Computed values

| formula | symmetry | case | theory | density of states within about 0.4 eV of the Fermi energy [states/eV per atom] |
|---|---|---|---|---|
| In4NAs3 | Amm2 | - | SOGGA | 0.186 |
| Mg3Y3CuSi2 | P-62m | Lu substituting for Y, 1 in 9 | DFT-r2SCAN | 0.324 |